optB88-vdW//rev-vdW-DF2 gives MoOCl4* + H* → MoOCl3* + HCl* on Mo(321) predosed to 10.8 H per nm² (lateral cell area: 1.11 nm²) (remark: the same calculation in rev-vdW-DF2 missed its lab check on clean surfaces' barriers; it may split as it lands; close to its periodic image, so may depend on the cell's size; the path's real top is probably higher; only an estimate, as no saddle converged; further bonds break past the saddle) a barrier height from the separately adsorbed reactants of 1.00 eV.
B3LYP-D4/C-PCM predicts that the first transition state in the aqueous cleavage of the Si-O bond of Si(OSiH3)(CH3)2-OSiH3 (a cluster model of a low-k organosilicate) by HF with H3PO4 (3 further explicit waters, etchant at 1 mol/L, its parts already together, associative path; at this point: Si-F forms and H transfer) has a Si-O bond distance (bond to the leaving group) of 1.761 Å, an unsigned wavenumber of the imaginary mode of 121 1/cm, a Si···F distance for the bond being formed of 2.153 Å and an angle between the forming bond and the leaving-group bond of 173 deg.
TASK gives a near-interface B–H complex (B on the Si site) in SiO2/Si(001) (0.6 Å deep in Si, measured from interface 1) (remark: one site in one model; shallow levels aren't counted) an equilibrium charge state for any Fermi level position in the Si gap of 0.00 e.
HSE06 on r²SCAN geometries predicts that the nitrogen recoil atom in Si3N4 (trisilicon tetranitride) (β-Si3N4, 3-fold-axis site, 3-coordinated (Si), 182 atoms at 0 K, PKA along hexagonal [-0.96 1 -0.04 0.97], 15° from the nearest bonded-neighbour direction, 0.5 Å impact parameter on the Si atom 1.7 Å ahead, single MD trajectory, ER = 42.8 eV) (remark: not checked against measurements) has a maximum potential energy along the trajectory relative to the perfect crystal of 34.59 eV.
r²SCAN on HSE06 geometries gives Mg on B's site next to a vacancy of N in BN [F-43m] (charge +1, spin 1/2, about C3v symmetry, nucleus: B with 3 N at 1.48 to 1.49 Å, with the most spin, mean of 3 alike) an e²qQ/h for ¹¹B of 3.32 MHz and a Voronoi spin population of the atom of 0.168 electrons.
DD-r²SCAN predicts that bromine at an interstitial site (Br_{i}) in fluorite calcium difluoride (ground-state configuration along the migration path) (remark: not checked against measurements) has an Ω_rel for q = -1 with EF at the valence-band maximum of 38.1 Å³ and a relaxation volume ΔV_rel of the -1 charge state, Fermi energy at the conduction band edge of 26.7 Å³.
ωB97M-V/C-PCM//B3LYP-D4 predicts that Si-O bond breaking by H3PO4(aq) in SiO2 modeled as a SiF3-OSi(OH)3 cluster (etchant at 1 mol/L, no additional explicit waters, associative path) (remark: this method missed its lab check) has a Gibbs energy of activation at 25 °C taken as the largest increase from the reactants or any preceding minimum of 59.6 kJ mol⁻¹ and a log10 k (Eyring, per bond, k in s⁻¹, 25 °C, 1 M etchant) of 2.4.
r²SCAN on HSE06 geometries gives lanthanum at the zirconium position neighboring nitrogen at the oxygen position (La_{Zr}–N_{O}) in m-zirconium(IV) oxide (charge -1, spin 1/2, on the O site with 4 Zr at a mean 2.21 Å, about C1 symmetry, nucleus: O with 3 Zr at 2.05 to 2.13 Å, 2.83 Å from the atom with the most spin) (remark: this charge is never the stable one) a ¹⁷O nuclear quadrupole coupling e²Qq/h of -0.48 MHz and a Voronoi spin population of the atom of 0.014 electrons.
r²SCAN gives a Si vacancy near the interface of SiO2 on relaxed Si0.5Ge0.5(001) (8.9 Å into the Si0.5Ge0.5 from interface 2, at a site bonded to 2 Ge + 2 Si, Fermi level at the VBM of Si0.5Ge0.5, against Si) (remark: one site in one model; not checked against measurements) an E_f (q = +1) of 3.81 eV, an E_f (q = 0) of 3.60 eV, an E_f (q = -2) of 4.04 eV and an E_f (q = -4) of 5.67 eV.
r²SCAN gives an O atom (bonded to 3 Ga; 2.47 Å from the defect) at an O vacancy (charge 0; the missing O was bonded to 2 Ga and 2 Zn; nearest metals Zn at 1.6 Å, Zn at 1.6 Å, Ga at 1.9 Å, Ga at 2.5 Å and Ga at 3.5 Å) in Ga-Zn-O in the amorphous phase (Ga:Zn at. ratio 2:1) (remark: such values missed their lab check; a learned potential made the glass) a ¹⁷O quadrupolar coupling constant C_Q of 4.25 MHz and an asymmetry parameter η of the electric field gradient tensor of 0.28.
ωB97M-V/SMD//B3LYP-D4 predicts that Zr–O bond cleavage in Zr(OH)3-OZr(OH)3 (ZrO2 cluster model) by two HF molecules in aqueous solution (1 M pre-complexed etchant, +3 explicit H2O, new metal-ligand bond forms first) (remark: this method missed its lab check; includes the metal's uptake of water; the metal may hold too few waters; forms with a further bridge, which can be much lower, were left out) has a free energy of TS4 (2 hydrogen transfers) relative to the isolated reactants at 25 °C of -128.3 kJ mol⁻¹, a free energy of the fourth intermediate referenced to the isolated reactants, bond still whole with a new group other than water on the metal, T = 25 °C of -140.2 kJ mol⁻¹, a free-energy difference at 25 °C (fifth transition state, with Zr–O cleavage, minus separated reactants) of -132.9 kJ mol⁻¹ and a G_rel of the product complex (25 °C, reference: infinitely separated reactants) of -163.6 kJ mol⁻¹.
r²SCAN gives polar orthorhombic (space group No. 29) Hf0.5Zr0.5O2 co-substituted with Gd (12.5% of cation sites) and Si (6.25% of cation sites) plus compensating O-site vacancies (3.12% of O sites) (zero stress, single Hf13Zr13Gd4Si2O62 SQS, single domain, axis 1 ∥ long axis, axis 3 ∥ P (fluorite reference)) (remark: not checked against measurements; a more distorted form of the stress-free polar phase is lower) an elastic modulus C11 of 279 GPa, an elastic modulus C22 of 349 GPa, an elastic modulus C33 of 333 GPa, an elastic modulus C23 of 109 GPa, an elastic modulus C13 of 83 GPa and an elastic modulus C12 of 108 GPa.
RPBE on r²SCAN geometries predicts that copper diffusion via vacancies in Pd2Si (dipalladium silicide) [P-62m] (replacing palladium, with a palladium-site vacancy as its partner) (remark: the same calculation in r2SCAN missed its lab check) has a diffusion activation energy at constant vacancy concentration of 0.78 eV.
PBEsol on rescaled r²SCAN geometries gives a freestanding nanowire (growth direction [111], diameter 0.44 nm) of RuAl (ruthenium monoaluminide) [Pm-3m] (periodic Al3Ru3 cell of 6 atoms, current parallel to the wire, at 300 K) (remark: not checked against measurements) a ballistic electrical conductance for a chemical potential shift of +0.1 eV of 2.17 G₀.
ωB97X-D3(BJ) gives gaseous CoH(cod)⁻ (doublet, anion of: (1,5-cyclooctadiene)hydridocobalt) a Hirshfeld atomic charge of Co of -0.03 e, a Hirshfeld charge of the lone H atom attached to the central Co atom of -0.28 e, a Hirshfeld charge of 1,5-cyclooctadiene (cod) of -0.69 e, a Hirshfeld atomic spin population of cobalt of 1.53, a Hirshfeld spin density on the terminal H of the central Co atom of 0.01 and a Hirshfeld spin population on the 1,5-cyclooctadiene ligand of -0.53.
r²SCAN+rVV10 gives a shorted metal-ferroelectric-metal structure of Pca2_1 ZrO2(001) with N-terminated TiN(111) as top and bottom electrodes (8 cation layers thick, rock-salt TiN strained to match the film, abrupt interfaces, single domain, polarization referenced to cubic fluorite, layers numbered from the interface the polarization points away from) (remark: not checked against measurements; an electrode reconstructed) a mean Bader charge per cation in cation plane 1 of 2.64 e, a mean Bader charge per cation in cation plane 2 of 2.68 e, a mean Bader charge per cation in cation plane 3 of 2.68 e, a mean Bader charge per cation in cation plane 4 of 2.68 e, a mean Bader charge per cation in cation plane 5 of 2.68 e and a mean Bader charge per cation in cation plane 6 of 2.68 e.
r²SCAN+rVV10 predicts that substrate-free 1L 2H-MoS2 with one Zn adatom (remark: not checked against measurements) has a binding energy of the free neutral atom to the sheet (positive if bound) of 0.19 eV.
r²SCAN predicts that C on O's site next to N on O's site in HfO2 [Pca21] (in its lowest form at each charge) (remark: not checked against measurements) has an Ω_rel for q = +3 with EF at the valence-band maximum of 7.2 Å³, a relaxation volume ΔV_rel of the +3 charge state, Fermi energy at the conduction band edge of 12.5 Å³, a strain derivative of the defect formation energy, dE_f/dε, for biaxial tension in the (001) plane, q = +3, EF at the VBM of -76 meV/% and a strain derivative of the defect formation energy under uniaxial tension along [100], charge state +3, Fermi level at the VBM of -83 meV/%.
PBEsol on r²SCAN+rVV10 geometries predicts that the 180° domain wall on the (11-20) plane in wurtzite Al0.083In0.917N (a-plane (armchair) inversion domain boundary, one random occupation of 240 lattice sites) (remark: not checked against measurements) has a domain wall energy of 242 mJ/m² and a mean ΔEDW,mig (flat wall, single step) of 213 mJ/m².
r²SCAN+rVV10 predicts that Ca single atom + V_S(top) in free-standing 1T-TiS2 monolayer (remark: this method missed its lab check) has an adsorption energy at the most stable site, relative to the isolated atom (positive = bound) of 4.78 eV, an ETS − E_free atom for penetration through the sheet of -2.09 eV, an adsorption energy at the most stable site relative to bulk Ca, negative if more stable than the bulk of -2.54 eV, a transition-state energy for passing through the sheet, relative to bulk Ca of 0.15 eV, a relative energy of the deepest site (zero: adatom on pristine sheet) of 0.23 eV and a transition-state energy for passing through the sheet, relative to an adatom on the pristine sheet of 2.93 eV.
r²SCAN+rVV10 predicts that the band of the symmetric Ga-C stretch of CH3 bonded to Ga (one mode per cell) at the reacting site after the step Ga(CH3)3(g) → Ga(CH3)2* + CH3* (at two bonded surface atoms (bare Si and bare Si)) on Si(110) surface with all other sites capped by H (A_cell = 1.3 nm²) (remark: the product may have lower forms) has a harmonic frequency of 537 1/cm and a harmonic band position after H → D exchange of 488 1/cm.
r²SCAN predicts that a Ga atom (neighbours O at 1.82, 1.84, 1.86 and 1.87 Å; nearest metal Zn at 2.76 Å; 3.96 Å from the defect) at an O vacancy (charge +2; the missing O was bonded to 2 Ga and 1 Zn; nearest metals Zn at 2.2 Å, Ga at 2.4 Å, Ga at 2.9 Å, Zn at 3.3 Å and Ga at 3.3 Å) in Ga-Zn-O in the amorphous phase (Ga:Zn at. ratio 5:1) (remark: not checked against measurements; a learned potential made the glass; includes a lasting rearrangement of the glass; without the cell's charged background, about 0.2 eV higher per unit of positive charge; with the core hole its sign may differ) has an initial-state gallium 1s core-electron binding energy minus its mean value in the film without defects of 0.28 eV and an initial-state ΔBE(Ga 1s) vs. the same atom without the defect of 0.62 eV.
PBEsol on HSE06 geometries predicts that germanium at the silicon position neighboring copper at an interstitial site (Ge_{Si}–Cu_{i}) in α-quartz silicon(IV) oxide [P3221] (charge 0, spin 1/2, about C1 symmetry, nucleus: Si with 4 O at 1.61 to 1.62 Å, 2.78 Å from the atom with the most spin) (remark: this charge is never the stable one; the isotropic part lacks core polarization) has an isotropic ²⁹Si hyperfine parameter A_iso of -6.96 MHz and an anisotropic ²⁹Si hyperfine constant b (A∥ = a + 2b) of -1.85 MHz.
HSE06 gives an As vacancy near the interface of pseudomorphic Al0.25Ga0.75As on GaAs(001) (GaAs side of interface 1, depth 0.7 Å, 4 Ga first neighbours) (remark: one site in one model; a metastable level; the defect moves or rebonds away from this site; not converged with the cell's size; this method missed its lab check) a -1/-2 trap level above the GaAs valence band edge of 1.21 eV, an EC − Et (-1/-2, GaAs) of 0.04 eV, a -1/-2 trap level above the Al0.25Ga0.75As valence band edge of 1.34 eV, an EC − Et (-1/-2, Al0.25Ga0.75As) of 0.23 eV, a -2/-3 trap level above the GaAs valence band edge of 0.73 eV and an EC − Et (-2/-3, GaAs) of 0.52 eV.
r²SCAN predicts that P trapped at a vacancy of Ir in IrO2 [P42/mnm] (P next to 6 O, including the vacancy's formation, P taken from P2 gas, removed Ir referred to the pure element) (remark: not checked against measurements) has a solution energy without ZPE correction of -2.88 eV and a zero-point-corrected energy of solution ΔE_sol of -2.83 eV.
optB88-vdW//rev-vdW-DF2 predicts that CH3CH(CH3)OH on ruthenium(0001) with a chd precoverage of 1.9 per nm² (1.59 nm² cell, chd: 1,3-cyclohexadiene) (remark: the same calculation in rev-vdW-DF2 missed its lab check on clean surfaces; the clean surface's cell may differ in width) has an adsorption energy penalty vs. the clean surface (positive = weaker binding) of 0.03 eV.
r²SCAN+rVV10 predicts that polar o-Hf0.75Zr0.25O2 with 6.25% of the cations replaced by Ca and 3.12% of the O sites left vacant as compensation (at zero stress, one Hf23Zr7Ca2O62 SQS realization, spatially uniform switching, roles of polar and spacer layers exchanged) (remark: not checked against measurements) has a ΔEsw (switching barrier) of 64.1 meV per formula unit, an energy difference between the reversed and initial states at fixed dopant positions of 45.3 meV per formula unit and a Ps = ΔP/2 along the c axis of 46.6 μC cm⁻².
r²SCAN+rVV10//rev-vdW-DF2 gives the reaction W(cyclo[CCHCHCHCHCH])* → W* + cyclo[CCHCHCHCHCH]* on W(110) (remark: this method puts whole depositions too far uphill; an adsorbate's ring lies on the surface, and has nearly left its metal) an energy of reaction with all species adsorbed separately of 0.50 eV.
HISS gives O vacancy with added N near the amorphous HfO2/amorphous SiO2 interface (1.2 Å into the a-HfO2 from interface 1) (remark: one site in one model; the passivant doesn't stay bonded at the defect; includes a wider rearrangement of the stack; an unsure charge correction; the same calculation in HSE06 missed its lab check) a defect level (+5/+2) above EV of a-HfO2 of 2.08 eV.
r²SCAN on HSE06 geometries predicts that Pt on Si's site in 3C-SiC [F-43m] (3C polytype, charge +1, spin 1/2, about C1 symmetry, nucleus: Si with 4 C at 1.88 Å, 3.1 Å from the atom with the most spin) (remark: the isotropic part lacks core polarization) has an isotropic ²⁹Si hyperfine parameter A_iso of 13.7 MHz and an anisotropic ²⁹Si hyperfine constant b (A∥ = a + 2b) of 0.36 MHz.
HSE06 gives P on Ge's site next to Sb on Si's site in zinc-blende SiGe [F-43m] (an ordered alloy, charge +1, spin 1/2, about C3v symmetry, nucleus: Si with 4 Ge at 2.40 Å, 5.83 Å from the atom with the most spin, mean of 3 alike) (remark: the isotropic part lacks core polarization) a weakest principal silicon-29 hyperfine coupling of -22.1 MHz, a ²⁹Si principal hyperfine coupling constant (intermediate in magnitude) of -22.5 MHz and a largest-magnitude principal value of the ²⁹Si hyperfine tensor of -25.6 MHz.
ωB97M-V/SMD//B3LYP-D4 gives the aqueous cleavage of the Si-O bond of Si(OSiH3)2(OH)-OH (a cluster model of SiO2) by water (3 further explicit waters, in pure water, associative path) (remark: this method missed its lab check) a Gibbs energy of activation at 25 °C taken as the largest increase from the reactants or any preceding minimum of 89.9 kJ mol⁻¹ and a log10 of the Eyring rate constant per bond (s⁻¹) in pure water at 25 °C of -3.0.